DFT results

We ran r2SCAN+rVV10 on Rb₃Tl₃ZnCl₈ (R3̄m) and found that its zz component of the Rb electric-field-gradient tensor in its principal axis system is 4.58 ×10²¹ V/m², its (Vxx − Vyy)/Vzz at the Rb site is 0.57, its Rb quadrupolar coupling constant CQ (absolute value) is 14.8 MHz, its Rb NQR frequency ν_NQR (highest line) is 7.78 MHz, its zz component of the Tl electric-field-gradient tensor in its principal axis system is 8.37 ×10²¹ V/m² and its (Vxx − Vyy)/Vzz at the Tl site is 0.57. We ran r²SCAN on ZnInON (Pmc2₁) and found that its zz component of the N electric-field-gradient tensor in its principal axis system is 1.26 ×10²¹ V/m², its (Vxx − Vyy)/Vzz at the N site is 0.97, its N quadrupolar coupling constant CQ (absolute value) is 0.622 MHz and its N NQR frequency ν_NQR (highest line) is 0.618 MHz. We ran r2SCAN+rVV10 on Li₂ZrCl₆ (P3̄1c) and found that its zz component of the Zr electric-field-gradient tensor in its principal axis system is 1.34 ×10²¹ V/m², its (Vxx − Vyy)/Vzz at the Zr site is 0.00, its Zr quadrupolar coupling constant CQ (absolute value) is 5.69 MHz, its Zr NQR frequency ν_NQR (highest line) is 1.71 MHz, its zz component of the Cl electric-field-gradient tensor in its principal axis system is 4.13 ×10²¹ V/m² and its (Vxx − Vyy)/Vzz at the Cl site is 0.12. When Ca(OH)Cl (P6₃mc) is calculated with r²SCAN, the zz component of the Ca electric-field-gradient tensor in its principal axis system is 3.92 ×10²¹ V/m², the (Vxx − Vyy)/Vzz at the Ca site is 0.00, the Ca quadrupolar coupling constant CQ (absolute value) is 3.87 MHz, the Ca NQR frequency ν_NQR (highest line) is 0.828 MHz, the zz component of the O electric-field-gradient tensor in its principal axis system is 11.9 ×10²¹ V/m² and the (Vxx − Vyy)/Vzz at the O site is 0.00. When CuInZrTeSe₂ (Cmcm) is calculated with r2SCAN+rVV10, the zz component of the Cu electric-field-gradient tensor in its principal axis system is -0.65 ×10²¹ V/m², the (Vxx − Vyy)/Vzz at the Cu site is 0.98, the Cu quadrupolar coupling constant CQ (absolute value) is 3.47 MHz, the Cu NQR frequency ν_NQR (highest line) is 2.00 MHz, the zz component of the In electric-field-gradient tensor in its principal axis system is 2.95 ×10²¹ V/m² and the (Vxx − Vyy)/Vzz at the In site is 0.38. We ran r²SCAN on Y₃NiPt₂Sn₃ (P6̄2m) and found that its zz component of the Sn electric-field-gradient tensor in its principal axis system is 8.49 ×10²¹ V/m² and its (Vxx − Vyy)/Vzz at the Sn site is 0.15. When Fe6Co (C2/m) is calculated with r²SCAN, the zz component of the Co electric-field-gradient tensor in its principal axis system is 0.74 ×10²¹ V/m², the (Vxx − Vyy)/Vzz at the Co site is 0.68, the Co quadrupolar coupling constant CQ (absolute value) is 7.56 MHz and the Co NQR frequency ν_NQR (highest line) is 1.54 MHz. When MgRu2Al10 (Cmcm) is calculated with r²SCAN, the zz component of the Mg electric-field-gradient tensor in its principal axis system is -0.52 ×10²¹ V/m², the (Vxx − Vyy)/Vzz at the Mg site is 0.47, the Mg quadrupolar coupling constant CQ (absolute value) is 2.49 MHz, the Mg NQR frequency ν_NQR (highest line) is 0.719 MHz, the zz component of the Ru electric-field-gradient tensor in its principal axis system is 2.09 ×10²¹ V/m² and the (Vxx − Vyy)/Vzz at the Ru site is 0.65. When BaCu₂SiSeS₃ (P1) is calculated with r²SCAN, the zz component of the Ba electric-field-gradient tensor in its principal axis system is 6.74 ×10²¹ V/m², the (Vxx − Vyy)/Vzz at the Ba site is 0.92, the Ba quadrupolar coupling constant CQ (absolute value) is 38.5 MHz, the Ba NQR frequency ν_NQR (highest line) is 21.8 MHz, the zz component of the Si electric-field-gradient tensor in its principal axis system is -0.73 ×10²¹ V/m² and the (Vxx − Vyy)/Vzz at the Si site is 0.15. We ran r²SCAN on Ag5Zn4 (I4/mmm) and found that its zz component of the Zn electric-field-gradient tensor in its principal axis system is -1.13 ×10²¹ V/m², its (Vxx − Vyy)/Vzz at the Zn site is 0.36, its Zn quadrupolar coupling constant CQ (absolute value) is 3.33 MHz and its Zn NQR frequency ν_NQR (highest line) is 0.975 MHz. When DySBr (Pmmn) is calculated with r2SCAN+rVV10, the zz component of the S electric-field-gradient tensor in its principal axis system is 0.74 ×10²¹ V/m², the (Vxx − Vyy)/Vzz at the S site is 0.84, the S quadrupolar coupling constant CQ (absolute value) is 1.25 MHz, the S NQR frequency ν_NQR (highest line) is 0.693 MHz, the zz component of the Br electric-field-gradient tensor in its principal axis system is -7.99 ×10²¹ V/m² and the (Vxx − Vyy)/Vzz at the Br site is 0.35. We ran r²SCAN on Zr4ON3F5 (P21/c) and found that its zz component of the O electric-field-gradient tensor in its principal axis system is -1.64 ×10²¹ V/m², its (Vxx − Vyy)/Vzz at the O site is 0.38, its O quadrupolar coupling constant CQ (absolute value) is 1.01 MHz and its O NQR frequency ν_NQR (highest line) is 0.296 MHz. When RhTeCl (C2/m) is calculated with r2SCAN+rVV10, the zz component of the Rh electric-field-gradient tensor in its principal axis system is -1.82 ×10²¹ V/m², the (Vxx − Vyy)/Vzz at the Rh site is 0.15, the zz component of the Te electric-field-gradient tensor in its principal axis system is -16.8 ×10²¹ V/m², the (Vxx − Vyy)/Vzz at the Te site is 0.65, the zz component of the Cl electric-field-gradient tensor in its principal axis system is 4.11 ×10²¹ V/m² and the (Vxx − Vyy)/Vzz at the Cl site is 0.61. We ran r²SCAN on Ba₃Mg₄Ge₄ (Immm) and found that its zz component of the Mg electric-field-gradient tensor in its principal axis system is 0.58 ×10²¹ V/m², its (Vxx − Vyy)/Vzz at the Mg site is 0.49, its Mg quadrupolar coupling constant CQ (absolute value) is 2.79 MHz and its Mg NQR frequency ν_NQR (highest line) is 0.801 MHz. When Ba2Pd5P4 (Fmmm) is calculated with r²SCAN, the zz component of the Ba electric-field-gradient tensor in its principal axis system is 9.96 ×10²¹ V/m², the (Vxx − Vyy)/Vzz at the Ba site is 0.55, the Ba quadrupolar coupling constant CQ (absolute value) is 56.8 MHz, the Ba NQR frequency ν_NQR (highest line) is 29.8 MHz, the zz component of the P electric-field-gradient tensor in its principal axis system is 1.57 ×10²¹ V/m² and the (Vxx − Vyy)/Vzz at the P site is 0.45. When Cs₃CuCd₂F₉ (C2/m) is calculated with r2SCAN+U, the zz component of the Cu electric-field-gradient tensor in its principal axis system is -25.1 ×10²¹ V/m², the (Vxx − Vyy)/Vzz at the Cu site is 0.02, the Cu quadrupolar coupling constant CQ (absolute value) is 134 MHz, the Cu NQR frequency ν_NQR (highest line) is 66.8 MHz, the zz component of the Cd electric-field-gradient tensor in its principal axis system is -3.52 ×10²¹ V/m² and the (Vxx − Vyy)/Vzz at the Cd site is 0.17. When Mn3Ni20P6 (Fm-3m) is calculated with r²SCAN, the zz component of the P electric-field-gradient tensor in its principal axis system is 1.69 ×10²¹ V/m² and the (Vxx − Vyy)/Vzz at the P site is 0.00. When CaMoB₄ (P6/mmm) is calculated with r²SCAN, the zz component of the Ca electric-field-gradient tensor in its principal axis system is -2.59 ×10²¹ V/m², the (Vxx − Vyy)/Vzz at the Ca site is 0.00, the Ca quadrupolar coupling constant CQ (absolute value) is 2.56 MHz, the Ca NQR frequency ν_NQR (highest line) is 0.548 MHz, the zz component of the Mo electric-field-gradient tensor in its principal axis system is -1.73 ×10²¹ V/m² and the (Vxx − Vyy)/Vzz at the Mo site is 0.00. When Fr₅KH₆ (C2/m) is calculated with r2SCAN+rVV10, the zz component of the K electric-field-gradient tensor in its principal axis system is 0.26 ×10²¹ V/m², the (Vxx − Vyy)/Vzz at the K site is 0.49, the K quadrupolar coupling constant CQ (absolute value) is 0.385 MHz and the K NQR frequency ν_NQR (highest line) is 0.200 MHz. When Ba₃Sc₂AmO₉ (P3̄m1) is calculated with r²SCAN, the zz component of the Sc electric-field-gradient tensor in its principal axis system is 0.66 ×10²¹ V/m², the (Vxx − Vyy)/Vzz at the Sc site is 0.37, the Sc quadrupolar coupling constant CQ (absolute value) is 3.51 MHz and the Sc NQR frequency ν_NQR (highest line) is 0.742 MHz. We ran r²SCAN on Ca₂AgSn (P4/mmm) and found that its zz component of the Sn electric-field-gradient tensor in its principal axis system is 16.0 ×10²¹ V/m² and its (Vxx − Vyy)/Vzz at the Sn site is 0.00. When Y₂Sc₂Ge₂O (I4/mmm) is calculated with r²SCAN, the zz component of the Ge electric-field-gradient tensor in its principal axis system is -0.63 ×10²¹ V/m², the (Vxx − Vyy)/Vzz at the Ge site is 0.00, the Ge quadrupolar coupling constant CQ (absolute value) is 2.98 MHz, the Ge NQR frequency ν_NQR (highest line) is 0.497 MHz, the zz component of the O electric-field-gradient tensor in its principal axis system is 3.06 ×10²¹ V/m² and the (Vxx − Vyy)/Vzz at the O site is 0.00. We ran r2SCAN+rVV10 on RaThP₂ (R3̄m) and found that its zz component of the P electric-field-gradient tensor in its principal axis system is 0.69 ×10²¹ V/m² and its (Vxx − Vyy)/Vzz at the P site is 0.00. We ran r2SCAN+rVV10 on Tl₄PdP₂S₈ (P1̄) and found that its zz component of the P electric-field-gradient tensor in its principal axis system is 1.87 ×10²¹ V/m² and its (Vxx − Vyy)/Vzz at the P site is 0.47. When BaYAgF₆ (P3̄1c) is calculated with r²SCAN, the zz component of the Y electric-field-gradient tensor in its principal axis system is 1.61 ×10²¹ V/m², the (Vxx − Vyy)/Vzz at the Y site is 0.00, the zz component of the F electric-field-gradient tensor in its principal axis system is -2.24 ×10²¹ V/m² and the (Vxx − Vyy)/Vzz at the F site is 0.76. We ran r²SCAN on La₅Pd₂Sn (I4/mcm) and found that its zz component of the Pd electric-field-gradient tensor in its principal axis system is -5.16 ×10²¹ V/m², its (Vxx − Vyy)/Vzz at the Pd site is 0.08, its Pd quadrupolar coupling constant CQ (absolute value) is 82.3 MHz, its Pd NQR frequency ν_NQR (highest line) is 24.7 MHz, its zz component of the Sn electric-field-gradient tensor in its principal axis system is -3.53 ×10²¹ V/m² and its (Vxx − Vyy)/Vzz at the Sn site is 0.00. We ran r2SCAN+rVV10 on C₄H₁₆Cl₄N₂O₂Pd (P2₁/c) and found that its zz component of the N electric-field-gradient tensor in its principal axis system is -2.42 ×10²¹ V/m², its (Vxx − Vyy)/Vzz at the N site is 0.75, its N quadrupolar coupling constant CQ (absolute value) is 1.19 MHz, its N NQR frequency ν_NQR (highest line) is 1.12 MHz, its zz component of the O electric-field-gradient tensor in its principal axis system is -14.4 ×10²¹ V/m² and its (Vxx − Vyy)/Vzz at the O site is 0.80. We ran r2SCAN+rVV10 on C₂₄H₃₀S₂Se₄ (P1̄) and found that its zz component of the S electric-field-gradient tensor in its principal axis system is 16.8 ×10²¹ V/m², its (Vxx − Vyy)/Vzz at the S site is 0.65, its S quadrupolar coupling constant CQ (absolute value) is 28.1 MHz and its S NQR frequency ν_NQR (highest line) is 15.0 MHz. We ran r²SCAN on SrRhPd₂B (P4/mmm) and found that its zz component of the Pd electric-field-gradient tensor in its principal axis system is -6.39 ×10²¹ V/m², its (Vxx − Vyy)/Vzz at the Pd site is 0.58, its Pd quadrupolar coupling constant CQ (absolute value) is 102 MHz, its Pd NQR frequency ν_NQR (highest line) is 28.9 MHz, its zz component of the B electric-field-gradient tensor in its principal axis system is -0.38 ×10²¹ V/m² and its (Vxx − Vyy)/Vzz at the B site is 0.00. When Ba2Cu2AlF12 (P-1) is calculated with r²SCAN, the zz component of the Ba electric-field-gradient tensor in its principal axis system is -2.60 ×10²¹ V/m², the (Vxx − Vyy)/Vzz at the Ba site is 0.90, the Ba quadrupolar coupling constant CQ (absolute value) is 14.9 MHz, the Ba NQR frequency ν_NQR (highest line) is 8.37 MHz, the zz component of the Cu electric-field-gradient tensor in its principal axis system is 7.67 ×10²¹ V/m² and the (Vxx − Vyy)/Vzz at the Cu site is 0.25. We ran r²SCAN on YCoZn4 (F-43m) and found that its zz component of the Zn electric-field-gradient tensor in its principal axis system is -1.11 ×10²¹ V/m², its (Vxx − Vyy)/Vzz at the Zn site is 0.00, its Zn quadrupolar coupling constant CQ (absolute value) is 3.27 MHz and its Zn NQR frequency ν_NQR (highest line) is 0.982 MHz. We ran r²SCAN on Ni₃V₂Se₈ (Pbam) and found that its zz component of the V electric-field-gradient tensor in its principal axis system is -3.70 ×10²¹ V/m², its (Vxx − Vyy)/Vzz at the V site is 0.62, its V quadrupolar coupling constant CQ (absolute value) is 4.66 MHz and its V NQR frequency ν_NQR (highest line) is 0.958 MHz.